We ran r2SCAN on orthorhombic PtCe (space group Cmcm) (ε_[100] = +2.4%, uniaxial) and found that its electronic density of states near the Fermi level (within about 0.2 eV) is 2.733 states/eV per atom, its Fermi velocity averaged over the Fermi surface is 1.413 10⁵ m/s, its spin polarization near EF is 69.56 % and its maximum site-projected spin moment is 0.704 Bohr magnetons.
We ran r2SCAN on tetragonal Fe4CrV5 (space group P4/mmm) (remark: doubtful) and found that its electronic density of states near the Fermi level (within about 0.2 eV) is 0.622 states/eV per atom, its spin polarization near EF is 18.57 %, its polycrystalline shear modulus in the Voigt-Reuss-Hill approximation is 97.34 GPa, its Hill-averaged Young's modulus is 226.1 GPa, its elastic stiffness coefficient c11 is 250.1 GPa and its elastic stiffness coefficient c12 is 41.69 GPa.
We ran PBEsol on rhombohedral Ga4SbBi3 (space group R3m) (strained +1.12% in shear between [1-100] and [0001]) and found that its electronic density of states near the Fermi level (within about 0.2 eV) is 0.083 states/eV per atom, its strain energy is 0.240 meV/atom and its stress in shear is 0.222 GPa.
When tetragonal CuMo2Al3 (space group P4/mmm) (same cell size and shape as Ti3Mo2Cu) is calculated with HISS, the electronic density of states near the Fermi level (within about 0.2 eV) is 0.365 states/eV per atom, the elastic stiffness coefficient c33 is 58.21 GPa and the elastic stiffness coefficient c44 is 53.38 GPa.
We ran r2SCAN on V4Mo3Co2 (space group P-3m1) (at 8 GPa) and found that its electronic density of states near the Fermi level (within about 0.2 eV) is 1.171 states/eV per atom.
We ran TASK on rhombohedral Ga4Pd2Sc (space group R-3m) (ε_[11-20] = +2%, uniaxial) and found that its electronic density of states near the Fermi level (within about 0.2 eV) is 0.291 states/eV per atom.
We ran MS-B86bl on MgCd2Zn6 (space group C2/m) and found that its electronic density of states near the Fermi level (within about 0.2 eV) is 0.243 states/eV per atom.
We ran rSCAN on rhombohedral Pt2PdSi4 (space group R-3m) and found that its electronic density of states near the Fermi level (within about 0.2 eV) is 0.307 states/eV per atom.
We ran AM05+U on cubic VPbO3 (space group Pm-3m) and found that its electronic density of states near the Fermi level (within about 0.2 eV) is 0.315 states/eV per atom, its spin polarization near EF is 100 % and its maximum site-projected spin moment is 1.188 Bohr magnetons.
When hexagonal Ga2La (space group P6/mmm) (-3.6% (11-20) biaxial strain, out-of-plane dimension fixed) is calculated with PBEsol, the electronic density of states near the Fermi level (within about 0.2 eV) is 0.637 states/eV per atom, the Fermi velocity averaged over the Fermi surface is 4.253 10⁵ m/s, the strain energy is 36.42 meV/atom and the average in-plane stress (tensile positive) is -7.419 GPa.
When tetragonal AgNbGe2 (space group P4/nmm) is calculated with HSE03, the electronic density of states near the Fermi level (within about 0.2 eV) is 0.299 states/eV per atom.
We ran LDA on Nb3W2 (space group C2/m) and found that its electronic density of states near the Fermi level (within about 0.2 eV) is 0.750 states/eV per atom.